RPBE ΔSCF on r²SCAN+rVV10 geometries gives a surface Ru atom (bonded to 9 Ru, and to Ru of the adsorbate; level with the adsorbate-free surface's top heavy atom; one of 3 alike) beside intact adsorbed (benzene)(1,3-cyclohexadiene)ruthenium on bare Ru(0001) slab (coverage 0.99 per nm²) (remark: its lab check passed, but had no case like this; partly dissociated, with a bond stretched by over 18%) a Ru 3d5/2 core-level binding energy (CLBE, Fermi-level reference, aligned to one measured peak) of 279.76 eV and a Ru 3d5/2 binding energy shift relative to the substrate peak of -0.23 eV.